According to DFT-r2SCAN, interstitial O (O_i) in bixbyite indium oxide [Ia-3, #206] (charge 0, C1 symmetry) has a bond length O-O (at the defect) of 1.492 Å and a net spin moment of 0 μB.
According to r²SCAN+rVV10 on r²SCAN geometries, one impact of a neutral 50 eV Ar atom on Br-terminated Si(100)-(2×1) (one Br per dimer atom) (incident along the normal, on a line that passes 0.53 Å from Si 2.5 Å below the top and 1.39 Å from Si 3.8 Å below the top, slab at 0 K, at the moment of the greatest force on the projectile) (remark: not checked against measurements; one trajectory, not a mean) has a potential energy (relative to the slab at rest and the projectile far away) of 24.25 eV.
At the LAK level, an O vacancy in an Mo(110)–m-HfO2(010)–Mo(110) sandwich containing 5.6 surplus O atoms per nm² (4.5 Å from the electrode's outer plane at interface 1, in the monoclinic HfO2, at a site bonded to 3 Hf, 9.4×10¹³ per cm²) (remark: one site in one model; not checked against measurements) shows a formation energy at the electrode's Fermi level (against O2 molecules) of 6.44 eV, a scavenging energy to move this site's O into the electrode (negative if favourable) (between the electrode's inner atoms) of 5.78 eV and an energy to move this site's O to the nearer interface (negative if favourable) of 2.63 eV.
At the transition-state theory with Eckart tunneling on r²SCAN-D4//ωB97X-D3(BJ) level, the metathesis reaction SiH2Cl2 + BH3 → SiH3Cl + BH2Cl in the gas phase (remark: not checked against measurements) shows a log10 of the rate constant in cm³ molecule⁻¹ s⁻¹ (100 °C, high-pressure limit) of -17.8, a log10 of the rate constant in cm³ molecule⁻¹ s⁻¹ (200 °C, high-pressure limit) of -16.9, a log10 of the rate constant in cm³ molecule⁻¹ s⁻¹ (300 °C, high-pressure limit) of -16.2 and a log10 of the rate constant in cm³ molecule⁻¹ s⁻¹ (400 °C, high-pressure limit) of -15.8.
At the harmonic transition-state theory on optB88-vdW//rev-vdW-DF2 level, the reaction Ta(CH3C(CH2)(CH3)N)* → Ta* + CH3C(CH2)(CH3)N* on Si-terminated TaSi2(10-12) (remark: the same calculation in rev-vdW-DF2 missed its lab check on barriers; the saddle has no imaginary mode on a rigid slab; the surface itself rearranges) shows a log10 of the forward rate constant in s⁻¹ (200 °C) of -3.7, a log10 of the forward rate constant in s⁻¹ (300 °C) of -0.9, a log10 of the forward rate constant in s⁻¹ (400 °C) of 1.0 and a log10 of the backward rate constant in s⁻¹ (300 °C, per site at unit coverages) of 3.5.
According to LAK on r²SCAN geometries, a Zn atom (bonded to 4 O; 3.14 Å from the defect) at interstitial H (charge +1; as a hydroxyl; nearest metals Ga at 2.5 Å, Zn at 2.7 Å, Zn at 2.7 Å, In at 2.8 Å and Zn at 2.8 Å) in a-InGaZnO4 obtained at a quenching rate of 3 K ps⁻¹ (remark: such values missed their lab check; a learned potential made the glass) has a quadrupole coupling C_Q of ⁶⁷Zn of -11.2 MHz.
At the optB88-vdW//r²SCAN+rVV10 level, the reaction Ru(tmm)(CO)3 → Ru(tmm)(CO)2* + CO (Ru(tmm)(CO)3 = tricarbonyl(trimethylenemethane)ruthenium) at a full inhibitor layer of hexafluoroacetylacetone (enol) (bound by Hhfac + NH2* → C5HO2F6* + NH3; 1.7 per nm²) on a-Si3N4 surface bearing 4.3 NH2 groups and 4.3 NH groups per nm² (1.16 nm² cell) (remark: not checked against measurements; an unconfirmed saddle; its edge-sharing tetrahedra may be unusually reactive; one patch of a glass that a learned potential made; the slab has a lower form) shows a transition-state energy (relative to the separated reactants) of 1.73 eV, an activation barrier (from the adsorbed state) of 2.42 eV and a shift of the transition-state energy by the inhibitor (inhibited less uninhibited surface, each at its best site) of 1.02 eV.
At the rev-vdW-DF2//r²SCAN+rVV10 level, SiHMe3 adsorbed on Ge(100)-(2×1), with one H on each dimer atom (coverage 0.78 per nm², intact) (remark: not checked against measurements) shows an adsorption energy (negative if bound) of -0.30 eV.
According to scalar-relativistic PBE0, an isolated neutral Ne–P atom pair (lowest electronic state found, relative to the separate atoms) (remark: not checked against measurements) has an interaction energy (0.1 Å apart) of 11156.4 eV, an interaction energy (0.125 Å apart) of 7834.9 eV, an interaction energy (0.15 Å apart) of 5789.7 eV, an interaction energy (0.2 Å apart) of 3444.8 eV, an interaction energy (0.25 Å apart) of 2177.9 eV and an interaction energy (0.3 Å apart) of 1441.1 eV.
According to transition-state theory on rev-vdW-DF2//r²SCAN+rVV10, the reaction Mo(NMe2)4 → C8H23MoN4* + H* (by C-H scission, on the surface's metal atoms; Mo(NMe2)4 = tetrakis(dimethylamido)molybdenum) at a full inhibitor layer of butanethiol (bound by BuSH → C4H9S* + ½ H2; 5.6 per nm²) on clean TiN(100) (1.78 nm² cell, gas at 10 Pa) (remark: not checked against measurements; from a constrained structure, not a true saddle; its electronic state is in doubt; the reference layer relaxed to a lower form; with estimated vibrations) has a Arrhenius activation energy of the reaction from the adsorbed state (250 °C) of 6.47 eV, a log10 of the rate constant of the reaction from the adsorbed state in s⁻¹ (250 °C) of -54.3 and a log10 of the reaction probability per collision (250 °C) of -68.6.
At the HSE06 on r²SCAN geometries level, an O atom (bonded to 4 In; 3.05 Å from the defect) at an O vacancy holding one H (charge +1; as H on metal; the missing O was bonded to 3 In; nearest metals In at 2.0 Å, In at 2.1 Å, In at 2.2 Å, In at 3.2 Å and Ga at 3.6 Å) in amorphous In-Ga-Zn-O (In:Ga:Zn = 3:1:1) (remark: such values missed their lab check; a learned potential made the glass) shows a quadrupole coupling C_Q of ¹⁷O of 1.60 MHz.
At the harmonic transition-state theory on r²SCAN+rVV10//rev-vdW-DF2 level, the reaction Ru(dmbd)(CO)3* + O* → Ru(CH3C(CH)C(CH2)CH3)(CO)3* + OH* on Ru(10-15) (dmbd: 2,3-dimethylbutadiene) (remark: the same calculation in rev-vdW-DF2 missed its lab check on barriers; only an estimate, as no saddle converged) shows a log10 of the forward rate constant in s⁻¹ (200 °C, per site at unit coverages) of -0.9, a log10 of the forward rate constant in s⁻¹ (300 °C, per site at unit coverages) of 1.7, a log10 of the forward rate constant in s⁻¹ (400 °C, per site at unit coverages) of 3.6 and a log10 of the backward rate constant in s⁻¹ (300 °C, per site at unit coverages) of -11.2.